Simulation summary

intermetallic PtAgSn6 (R-3) by PET-OMat-S (machine-learned potential) (remark: without LO-TO splitting) => highest optical phonon frequency at Γ 156 cm^-1
Sr2NF (Fd-3m) by SevenNet-l3i5+D3(BJ) (machine-learned potential) (remark: without LO-TO splitting) => highest optical phonon frequency at Γ 418 cm^-1
InAg2AsTe4 (I-4) by SevenNet-0+D3(BJ) (machine-learned potential) (remark: without LO-TO splitting) => highest optical phonon frequency at Γ 158 cm^-1
Mg3InTe4 (Cmmm) by PET-OMat-S (machine-learned potential) (remark: without LO-TO splitting) => highest optical phonon frequency at Γ 240 cm^-1